Calculated properties

When BiCuSnTe3 (P21/m) is calculated with PET-OMAD-S (machine-learned potential), the arithmetic mean of the Voigt and Reuss shear moduli is 14.92 GPa, the E_VRH is 38.85 GPa, the VRH Poisson's ratio is 0.301, the isotropic aggregate VP is 2.682 km s⁻¹, the polycrystalline transverse sound velocity is 1.430 km s⁻¹ and the ΘD (elastic) is 154.2 K.

We ran PET-OMAD-S (machine-learned potential) on As2LaSb4Y5 (P1) and found that its arithmetic mean of the Voigt and Reuss shear moduli is 33.31 GPa, its E_VRH is 85.14 GPa, its highest zone-center phonon frequency of the computed cell is 179.2 1/cm, its ΔE_mix vs. C2/m LaY5Sb6 and C2/m LaY5As6 is 19.64 meV atom⁻¹, its VRH Poisson's ratio is 0.278 and its isotropic aggregate VP is 4.225 km s⁻¹.

We ran PET-OMat-S (machine-learned potential) on BaGePRh2 (I4mm) and found that its arithmetic mean of the Voigt and Reuss shear moduli is 38.35 GPa, its E_VRH is 98.37 GPa, its elastic modulus C11 is 143.2 GPa, its elastic modulus C12 is 55.69 GPa, its elastic modulus C13 is 46.74 GPa and its elastic modulus C33 is 104.1 GPa.

We ran r²SCAN+D3(BJ) on SnGe2SSe5 (Cm) and found that its arithmetic mean of the Voigt and Reuss shear moduli is 21.56 GPa, its E_VRH is 54.08 GPa, its ΔE_mix vs. P31m Sn3SSe5 and P31m Ge3SSe5 is 12.79 meV atom⁻¹ and its VRH Poisson's ratio is 0.254.

When Ru3IrS8 (R-3) is calculated with MACE-MPA-0 (machine-learned potential), the arithmetic mean of the Voigt and Reuss shear moduli is 133.1 GPa, the E_VRH is 334.8 GPa, the highest zone-center phonon frequency of the computed cell is 382.3 1/cm, the ΔE_mix vs. Pa-3 IrS2 and Pa-3 RuS2 is -16.21 meV atom⁻¹, the VRH Poisson's ratio is 0.258 and the isotropic aggregate VP is 7.750 km s⁻¹.

When CaTi2In3Ga (Fmm2) is calculated with PET-OMat-S (machine-learned potential), the arithmetic mean of the Voigt and Reuss shear moduli is 34.72 GPa, the E_VRH is 88.36 GPa, the highest zone-center phonon frequency of the computed cell is 231.1 1/cm, the ΔE_mix vs. I4/mmm CaTi2Ga4 and I4/mmm CaTi2In4 is 15.43 meV atom⁻¹, the VRH Poisson's ratio is 0.272 and the isotropic aggregate VP is 4.266 km s⁻¹.

When AlAu5Mg4 (P4/mmm) is calculated with MACE-MPA-0 (machine-learned potential), the arithmetic mean of the Voigt and Reuss shear moduli is 25.17 GPa, the E_VRH is 68.42 GPa, the elastic modulus C11 is 97.34 GPa, the elastic modulus C12 is 73.56 GPa, the elastic modulus C13 is 73.08 GPa and the elastic modulus C33 is 94.81 GPa.

We ran SevenNet-0 (machine-learned potential) on AsKO6Se (P312) and found that its arithmetic mean of the Voigt and Reuss shear moduli is 33.49 GPa, its E_VRH is 85.78 GPa, its elastic modulus C11 is 194.9 GPa, its elastic modulus C12 is 83.83 GPa, its elastic modulus C13 is 18.54 GPa and its elastic modulus C33 is 66.40 GPa.

We ran MACE-MPA-0 (machine-learned potential) on CdMg2S6Zn3 (P31m) and found that its arithmetic mean of the Voigt and Reuss shear moduli is 23.87 GPa, its E_VRH is 63.35 GPa, its highest zone-center phonon frequency of the computed cell is 352.3 1/cm, its ΔE_mix vs. P3m1 MgZnS2 and P3m1 CdZnS2 is 0.307 meV atom⁻¹, its VRH Poisson's ratio is 0.327 and its isotropic aggregate VP is 5.204 km s⁻¹.

We ran rVV10 on ordered InSe0.25S1.75 (Cm) and found that its arithmetic mean of the Voigt and Reuss shear moduli is 14.90 GPa, its E_VRH is 39.52 GPa, its highest zone-center phonon frequency of the computed cell is 452.0 1/cm, its ΔE_mix vs. C2/m InSe2 and C2/m InS2 is 7.029 meV atom⁻¹ and its VRH Poisson's ratio is 0.326.

We ran PET-MAD-S 1.6 (machine-learned potential) on As2Pd3 (Ibam) and found that its arithmetic mean of the Voigt and Reuss shear moduli is 39.84 GPa, its E_VRH is 108.8 GPa, its VRH Poisson's ratio is 0.366, its isotropic aggregate VP is 4.486 km s⁻¹, its polycrystalline transverse sound velocity is 2.061 km s⁻¹ and its ΘD (elastic) is 271.0 K.

We ran PET-MAD-S 1.6+D3(BJ) (machine-learned potential) on ordered MoS1.25Se0.5Te0.25 (Pm) and found that its arithmetic mean of the Voigt and Reuss shear moduli is 28.92 GPa, its E_VRH is 70.61 GPa and its VRH Poisson's ratio is 0.221.

We ran DFT-PBEsol on AlGaNP (P3m1) and found that its arithmetic mean of the Voigt and Reuss shear moduli is 51.11 GPa, its E_VRH is 132.7 GPa, its elastic modulus C11 is 163.9 GPa, its elastic modulus C12 is 80.21 GPa, its elastic modulus C13 is 62.37 GPa and its elastic modulus C33 is 261.7 GPa.

We ran PET-MAD-S 1.6 (machine-learned potential) on ordered Y2Ga0.5Sc0.5N3 (C2/m) and found that its arithmetic mean of the Voigt and Reuss shear moduli is 88.58 GPa, its E_VRH is 224.2 GPa, its highest zone-center phonon frequency of the computed cell is 595.0 1/cm, its VRH Poisson's ratio is 0.266, its isotropic aggregate VP is 6.973 km s⁻¹ and its polycrystalline transverse sound velocity is 3.939 km s⁻¹.

When La2O2SSe (Cmc21) is calculated with SevenNet-l3i5 (machine-learned potential), the arithmetic mean of the Voigt and Reuss shear moduli is 33.58 GPa, the E_VRH is 88.48 GPa, the highest zone-center phonon frequency of the computed cell is 460.8 1/cm, the ΔE_mix vs. Cmce LaSO and Cmce LaSeO is 5.367 meV atom⁻¹, the VRH Poisson's ratio is 0.317 and the isotropic aggregate VP is 4.679 km s⁻¹.

We ran PET-OMAD-S (machine-learned potential) on Sc2Cu3AgAl6 (P-6m2) and found that its arithmetic mean of the Voigt and Reuss shear moduli is 63.17 GPa, its E_VRH is 156.8 GPa, its highest zone-center phonon frequency of the computed cell is 497.4 1/cm, its ΔE_mix vs. P6/mmm ScCu2Al3 and P6/mmm ScAg2Al3 is 6.744 meV atom⁻¹, its VRH Poisson's ratio is 0.241 and its isotropic aggregate VP is 6.243 km s⁻¹.

We ran PET-OMat-S (machine-learned potential) on Mg2Rh2Si (P4/mbm) and found that its arithmetic mean of the Voigt and Reuss shear moduli is 41.67 GPa, its E_VRH is 111.7 GPa, its elastic modulus C11 is 184.2 GPa, its elastic modulus C12 is 155.4 GPa, its elastic modulus C13 is 61.99 GPa and its elastic modulus C33 is 156.5 GPa.

We ran PET-OMat-S (machine-learned potential) on AgAu3Ca4Pb8 (I-42m) (remark: doubtful: it relaxed to a cell whose proportions differ from the given one's by over 8%) and found that its arithmetic mean of the Voigt and Reuss shear moduli is 11.50 GPa, its E_VRH is 31.47 GPa, its highest zone-center phonon frequency of the computed cell is 162.2 1/cm, its ΔE_mix vs. P4/nmm CaAgPb2 and P4/nmm CaAuPb2 is 0.051 meV atom⁻¹, its VRH Poisson's ratio is 0.368 and its isotropic aggregate VP is 2.401 km s⁻¹.

We ran PET-OMat-S (machine-learned potential) on AlFe3 (Immm) and found that its arithmetic mean of the Voigt and Reuss shear moduli is 47.54 GPa, its E_VRH is 127.1 GPa, its elastic modulus C11 is 257.2 GPa, its elastic modulus C12 is 6.93 GPa, its elastic modulus C13 is 124.7 GPa and its elastic modulus C33 is 140.9 GPa. Measurements on AlFe3 (Fm-3m) find a Young's modulus of 141 GPa.

We ran PET-OMat-S (machine-learned potential) on La3Bi2Se (P-3m1) and found that its arithmetic mean of the Voigt and Reuss shear moduli is 26.89 GPa, its E_VRH is 69.00 GPa, its elastic modulus C11 is 87.15 GPa, its elastic modulus C12 is 29.93 GPa, its elastic modulus C13 is 42.30 GPa and its elastic modulus C33 is 73.58 GPa.

When Ag5Ba2BiS6 (C2/m) is calculated with MACE-MPA-0 (machine-learned potential), the arithmetic mean of the Voigt and Reuss shear moduli is 19.57 GPa, the E_VRH is 52.18 GPa and the VRH Poisson's ratio is 0.333.

We ran DFT-r2SCAN on Cu3NiO14V4 (P1) and found that its arithmetic mean of the Voigt and Reuss shear moduli is 31.61 GPa, its E_VRH is 84.68 GPa, its maximum spin magnetic moment on a single atom is 1.644 μ_B, its VRH Poisson's ratio is 0.340, its isotropic aggregate VP is 5.798 km s⁻¹ and its polycrystalline transverse sound velocity is 2.858 km s⁻¹.

We ran EAM (force field) on ordered W2.5Mo0.5Ni (P-4m2) and found that its arithmetic mean of the Voigt and Reuss shear moduli is 111.2 GPa, its E_VRH is 291.7 GPa, its elastic modulus C11 is 501.1 GPa, its elastic modulus C12 is 138.7 GPa, its elastic modulus C13 is 140.0 GPa and its elastic modulus C33 is 482.1 GPa.

When Bi2SY3 (P-3m1) is calculated with SevenNet-0 (machine-learned potential), the arithmetic mean of the Voigt and Reuss shear moduli is 19.72 GPa, the E_VRH is 53.58 GPa, the elastic modulus C11 is 89.74 GPa, the elastic modulus C12 is 46.84 GPa, the elastic modulus C13 is 54.58 GPa and the elastic modulus C33 is 77.28 GPa.

When CuHLiPS4 (P1) is calculated with PET-OMAD-S (machine-learned potential), the arithmetic mean of the Voigt and Reuss shear moduli is 16.04 GPa, the E_VRH is 41.25 GPa, the highest zone-center phonon frequency of the computed cell is 1753 1/cm, the VRH Poisson's ratio is 0.286, the isotropic aggregate VP is 4.378 km s⁻¹ and the polycrystalline transverse sound velocity is 2.397 km s⁻¹.

We ran MEAM (force field) on Co6Pd (I4/mmm) and found that its arithmetic mean of the Voigt and Reuss shear moduli is 99.14 GPa, its E_VRH is 257.3 GPa, its elastic modulus C11 is 353.9 GPa, its elastic modulus C12 is 127.0 GPa, its elastic modulus C13 is 160.9 GPa and its elastic modulus C33 is 305.4 GPa.

When AuInLa3Mg2Pt2 (Amm2) is calculated with MACE-MPA-0 (machine-learned potential), the arithmetic mean of the Voigt and Reuss shear moduli is 27.85 GPa, the E_VRH is 73.51 GPa, the VRH Poisson's ratio is 0.320, the isotropic aggregate VP is 3.442 km s⁻¹, the polycrystalline transverse sound velocity is 1.772 km s⁻¹ and the ΘD (elastic) is 204.0 K.

We ran r²SCAN+D3(BJ) on S8Si3Zr (P-3m1) and found that its arithmetic mean of the Voigt and Reuss shear moduli is 26.80 GPa, its E_VRH is 66.34 GPa, its elastic modulus C11 is 167.0 GPa, its elastic modulus C12 is 48.39 GPa, its elastic modulus C13 is 7.61 GPa and its elastic modulus C33 is 35.07 GPa.

When ordered Mg0.5Zn0.5Te (Pmn21) is calculated with PET-OMAD-S+D3(BJ) (machine-learned potential), the arithmetic mean of the Voigt and Reuss shear moduli is 15.61 GPa, the E_VRH is 41.98 GPa, the VRH Poisson's ratio is 0.345, the isotropic aggregate VP is 3.680 km s⁻¹, the polycrystalline transverse sound velocity is 1.790 km s⁻¹ and the ΘD (elastic) is 194.0 K.

We ran WC on AsCd4P2Rb (R-3m) and found that its arithmetic mean of the Voigt and Reuss shear moduli is 23.81 GPa, its E_VRH is 61.52 GPa, its elastic modulus C11 is 95.77 GPa, its elastic modulus C12 is 46.10 GPa and its elastic modulus C13 is 27.64 GPa.

We ran DFT-r2SCAN on ordered Mg0.5Zn0.25Cd0.25S (Cm) and found that its arithmetic mean of the Voigt and Reuss shear moduli is 22.36 GPa, its E_VRH is 60.09 GPa, its highest zone-center phonon frequency of the computed cell is 359.3 1/cm, its ΔE_mix vs. P1 MgZnS2 and P1 MgCdS2 is 8.304 meV atom⁻¹, its VRH Poisson's ratio is 0.344 and its isotropic aggregate VP is 5.350 km s⁻¹.

When ordered Hf0.25Zr0.25Ti1.5Mn (I4/mmm) is calculated with PET-OMat-S (machine-learned potential), the arithmetic mean of the Voigt and Reuss shear moduli is 37.71 GPa, the E_VRH is 102.7 GPa, the highest zone-center phonon frequency of the computed cell is 310.5 1/cm, the ΔE_mix vs. P4/mmm ZrTi3Mn2 and P4/mmm HfTi3Mn2 is 0.346 meV atom⁻¹, the VRH Poisson's ratio is 0.362 and the isotropic aggregate VP is 5.005 km s⁻¹.